Calculated properties

| Compound | Symmetry | Functional | Shear modulus [GPa] | E [GPa] |
|---|---|---|---|---|
| BaZn3Al2 | Cmcm | r²SCAN | 28 | 71 |
| ordered ZnSiAs0.5P1.5 | C2 | r²SCAN+rVV10 | 57 | 141 |
| As2 Ge1 | Pbam | r²SCAN+rVV10 | 18 | 44 |
| As1 Ni1 Sc2 | Amm2 | r²SCAN+rVV10 | 67 | 168 |
| Al1 N3 Zr4 | P63/mmc | PBEsol | 123 | 303 |
| C3 Ta2 V1 | P-3m1 | r²SCAN | 222 | 533 |
| Lu3 Sb2 Se1 | Immm | r²SCAN | 47 | 115 |
| Ba1 Ga1 K1 | P-3m1 | PBEsol | 5 | 14 |